First-principles data

MoSb2S (C2/m), (4 0 1) facet, terminated by SbS over Mo by DFT (r2SCAN) -> surface energy 0.4 J/m2
Zr6CN (P-31c), (10-10) facet, terminated by Zr4C over Zr4N2 by DFT (r2SCAN) -> surface energy 2.1 J/m2
Ca3BN3 (P4/mmm), (1 1 0) facet, terminated by Ca3BN3 over Ca3BN3 by DFT (r2SCAN) -> surface energy 0.7 J/m2
SnB2O3F2 (P31m), (10-10) surface, ending in half a plane of SnO over BF by DFT (r2SCAN) -> surface energy 0.5 J/m2
antiperovskite La3InO (Pm-3m), (110) surface, ending in half a plane of La over LaInO by r2SCAN+rVV10 -> surface energy 1.3 J/m2
palladium zinc selenide Pd5ZnSe (P4/mmm), (0 0 1) facet, terminated by a half-occupied layer of Se over 2 Pd by DFT (r2SCAN) -> surface energy 1.0 J/m2
barium silver gold antimonide Ba2AgAu4Sb3 (P-4m2), (0 0 1) facet, terminated by a half-occupied layer of Au over Sb by r2SCAN+rVV10 -> surface energy 0.7 J/m2
scandium nitride Sc4N3 (R-3m), (10-11) facet, terminated by Sc over N, Sc, Sc, N and N by DFT (r2SCAN) -> surface energy 2.5 J/m2